Task: estimate the HSE06 result for Hf2Au3Zn [P4mm] (remark: doubtful: it includes the strain energy of another functional's geometry).
Answer: heat of formation -0.36 eV/atom